First-principles data

## AgCu3Al2 in P3m1, no. 156
PET-OMAD-S (machine-learned potential) results
bulk elastic modulus: 122 GPa

## Ru3Pt2Ni in Cm, no. 8
GGA-PBEsol results
bulk elastic modulus: 302 GPa